Computed values

Calculations on an isolated sheet of NbSnSe4 with revPBE yield a density of states within about 0.2 eV of the Fermi energy of 0.442 states/eV per atom.

Calculations on InAlPSb (R3m, no. 160) ((0001) plane strained biaxially by +4.5%) with DFT (LDA) (remark: doubtful) yield a density of states within about 0.2 eV of the Fermi energy of 0.050 states/eV per atom.

With DFT (r2SCAN), we obtain for Ag3Cu3Sn2 (Pm, no. 6) a density of states within about 0.2 eV of the Fermi energy of 0.222 states/eV per atom.

With DFT (PBE), we obtain for TiMo2 (Fmmm, no. 69) a density of states within about 0.2 eV of the Fermi energy of 1.032 states/eV per atom and a ⟨vF⟩ of 4.673 10⁵ m/s.

Calculations on TaWS2Se2 (P-6m2, no. 187) with DFT (LDA) yield a density of states within about 0.2 eV of the Fermi energy of 0.454 states/eV per atom.

Calculations on L12 NbRu3 (pressure: 2.5 GPa) with DFT (PBE) yield a density of states within about 0.2 eV of the Fermi energy of 1.071 states/eV per atom and a ⟨vF⟩ of 5.064 10⁵ m/s.

With DFT (PBEsol), we obtain for BaAl2 (Fd-3m, no. 227) a density of states within about 0.2 eV of the Fermi energy of 0.552 states/eV per atom, a GH of 33.70 GPa, a Hill Young's modulus EH of 81.51 GPa, a single-crystal elastic constant C11 of 90.47 GPa, a single-crystal elastic constant C12 of 24.90 GPa and a single-crystal elastic constant C44 of 34.32 GPa.

Calculations on GePb3 (P-4m2, no. 115) (pressure: 1 GPa) with DFT (PBE) yield a density of states within about 0.2 eV of the Fermi energy of 0.300 states/eV per atom.

Calculations on ZrMoCN (P3m1, no. 156) with DFT (r2SCAN) yield a density of states within about 0.2 eV of the Fermi energy of 0.672 states/eV per atom and a ⟨vF⟩ of 3.363 10⁵ m/s.

With DFT (PBE), we obtain for HfZrCN (R3m, no. 160) ((0001) plane strained biaxially by +1.5%) a density of states within about 0.2 eV of the Fermi energy of 0.237 states/eV per atom and a ⟨vF⟩ of 8.580 10⁵ m/s.

With DFT (LDA), we obtain for Bi4P3Cl3 (C2/m) a density of states within about 0.2 eV of the Fermi energy of 0.300 states/eV per atom.

With DFT (PBEsol), we obtain for L12 YAl3 (Pm-3m) a density of states within about 0.2 eV of the Fermi energy of 0.307 states/eV per atom, a ⟨vF⟩ of 7.902 10⁵ m/s, a GH of 65.53 GPa, a Hill Young's modulus EH of 154.8 GPa, a single-crystal elastic constant C11 of 164.7 GPa and a single-crystal elastic constant C12 of 39.11 GPa.

With DFT (PBEsol), we obtain for an isolated sheet of NbS2 (biaxially strained in plane by -3%) a density of states within about 0.2 eV of the Fermi energy of 0.618 states/eV per atom, an energy relative to the unstrained structure of 23.63 meV/atom and an average in-plane stress (tensile positive) of -3.826 N/m.

Calculations on C15 KBi2 ((001) plane strained biaxially by +3.6%, remaining dimensions unchanged) with rSCAN (remark: doubtful) yield a density of states within about 0.2 eV of the Fermi energy of 0.613 states/eV per atom.

Calculations on HfTa2Mo2C5 (C2/m, no. 12) with WC yield a density of states within about 0.2 eV of the Fermi energy of 0.294 states/eV per atom.

Calculations on CoCu (P3m1, no. 156) ((0001) plane strained biaxially by -0.5%) with DFT (PBE) yield a density of states within about 0.2 eV of the Fermi energy of 0.714 states/eV per atom, a spin polarization near the Fermi level of -52.20 %, a max. atomic spin moment ms of 1.685 μ_B, an energy relative to the unstrained structure of 0.950 meV/atom and a mean in-plane normal stress in the tension-positive convention of -1.998 GPa.

Calculations on Ba2PbSnO6 (P4/mmm, no. 123) with DFT (r2SCAN) (remark: doubtful) yield a density of states within about 0.2 eV of the Fermi energy of 0.040 states/eV per atom.

With DFT (LDA), we obtain for YMoSe3 (P3m1) (+1.2% biaxial strain in the (0001) plane) a density of states within about 0.2 eV of the Fermi energy of 0.642 states/eV per atom, a spin polarization near the Fermi level of -5.12 % and a max. atomic spin moment ms of 0.987 μ_B.

With DFT (r2SCAN), we obtain for W3Mo2N5 (Cm, no. 8) ((100) plane strained biaxially by +1%, remaining dimensions unchanged) a density of states within about 0.2 eV of the Fermi energy of 0.504 states/eV per atom and a mean in-plane normal stress in the tension-positive convention of 7.939 GPa.

Calculations on Ni3Ag3Sn2 (Pmm2, no. 25) with DFT (LDA) yield a density of states within about 0.2 eV of the Fermi energy of 0.602 states/eV per atom.

Calculations on SnPbSi2Ge4 (Fmm2) with RPBE yield a density of states within about 0.2 eV of the Fermi energy of 0.035 states/eV per atom.

With DFT (LDA), we obtain for RuIrGeSi (P4mm, no. 99) ((001) plane strained biaxially by +1%, remaining dimensions unchanged) a density of states within about 0.2 eV of the Fermi energy of 0.528 states/eV per atom and a ⟨vF⟩ of 4.514 10⁵ m/s.

With WC, we obtain for trigonal BaSi2 a density of states within about 0.2 eV of the Fermi energy of 0.347 states/eV per atom and a ⟨vF⟩ of 5.783 10⁵ m/s.

With TPSS, we obtain for MnTe (P6_3/mmc, no. 194) ((0001) plane strained biaxially by +1.2%) (remark: doubtful) a density of states within about 0.2 eV of the Fermi energy of 0.242 states/eV per atom.